Simulation summary

Q: What does r²SCAN+rVV10 give for the reaction C5H9O2* → C4H9* + CO2 at a full inhibitor layer of pivalic acid (bound by tBuCOOH → C5H9O2* + ½ H2; 3.9 per nm²) on TiN (100), bare (supercell area of 1.78 nm²) (remark: this method missed its lab check on layers' densities and losses; the path was followed in a higher electronic state)?
A: The energy of reaction to the adsorbed products is 2.62 eV and the ΔE<sub>des</sub> (gaseous product) is 0.22 eV.

Task: estimate the r²SCAN+rVV10 result for the reaction [C2H2N3]* + HfCp(NMe2)3 → NMe2* + [C2H2N3]Hf(C5H5)(NMe2)2* (HfCp(NMe2)3 = (cyclopentadienyl)tris(dimethylamido)hafnium) at a full inhibitor layer of 1,2,4-triazole (bound by triazole + OH* → C2H2N3* + H2O; 4.2 per nm²), less one molecule per cell, on non-crystalline HfO<sub>2</sub> with 6.7 surface OH groups per square nanometer (supercell area of 1.19 nm²) (remark: not checked against measurements; one patch of a glass that a learned potential made).
Answer: reaction energy with the products still adsorbed, referenced to the separated reactants -0.76 eV

Q: What does r²SCAN+rVV10 give for the reaction O-H* + SiH2I2 → O-SiH2I* + HI at a full inhibitor layer of (dimethylamino)trimethylsilane (bound by SiMe3(NMe2) + H* → SiC3H9* + C2H7N; 2.8 per nm²), less one molecule per cell, on non-crystalline SiO<sub>2</sub> with 4.1 surface OH groups per square nanometer (supercell area of 1.45 nm²) (remark: not checked against measurements; one patch of a glass that a learned potential made; the slab has a lower form)?
A: The reaction energy with the products still adsorbed, referenced to the separated reactants is -0.39 eV and the reaction energy from the separated reactants to the separated products is -0.22 eV.

Q: What does rev-vdW-DF2//r²SCAN+rVV10 give for the reaction RuO(μ-O)2* + H2 → RuH(OH)(μ-O)2* on Si(100)-(2×1), with one H on each dimer atom, carrying the product of RuO4 → RuO3* + O* (with further changes of bonds, opening one of the surface's Si-Si bonds, with one of its O inserted into a bond of the surface) (supercell area of 1.18 nm²) (remark: not checked against measurements; other bonds change too; the precursor's own reaction is doubtful; the reference surface relaxed to a lower form; the surface rearranged as it relaxed)?
A: The reaction energy with the products still adsorbed, referenced to the separated reactants is -0.99 eV.

Task: estimate the r²SCAN+rVV10 result for the reaction RuO4 → RuO3* + O* on bare Cu(110) (1.08 nm² cell) (remark: not checked against measurements).
Answer: ΔE<sub>r</sub> for forming the adsorbed products from the non-interacting reactants, with the surface annealed -4.88 eV

Q: What does r²SCAN+rVV10 give for the reaction [C6H6N]* + Hf(MeCp)2Me(OMe) → Me* + [C6H6N]Hf(MeCp)2(OMe)* (Hf(MeCp)2Me(OMe) = methoxo(methyl)bis(methylcyclopentadienyl)hafnium) at a full inhibitor layer of aniline (bound by aniline → C6H6N* + ½ H2; 2.7 per nm²) on W(110) (clean surface) (supercell area of 1.48 nm²) (remark: not checked against measurements)?
A: The reaction energy with the products still adsorbed, referenced to the separated reactants is -1.16 eV.

Task: estimate the r²SCAN+rVV10 result for the reaction MoCl5 → MoCl4* + Cl* at a full inhibitor layer of butyltrihydroxysilane (bound by Si(nBu)(OH)3 → SiC4H11O3* + ½ H2; 5.2 per nm²) on Mo(110) (clean surface) (supercell area of 1.54 nm²) (remark: not checked against measurements; includes a rearrangement of the surface; other bonds change too; the inhibitors move aside, over an unknown barrier; the reference layer relaxed to a lower form).
Answer: reaction energy with the products still adsorbed, referenced to the separated reactants 0.01 eV

Q: What does HSE06-D3(BJ)//r²SCAN+rVV10 give for the reaction Ru(PhEt)(Et-chd) → C16H21Ru* + H* (by C-H scission; Ru(PhEt)(Et-chd) = (1-ethyl-1,4-cyclohexadiene)(ethylbenzene)ruthenium) on OH-terminated a-MoO<sub>3</sub> (4.1 OH/nm²) as a model for molybdenum native oxide (supercell area of 1.46 nm²) (remark: not checked against measurements; one patch of a glass that a learned potential made)?
A: The reaction energy with the products still adsorbed, referenced to the separated reactants is -2.64 eV.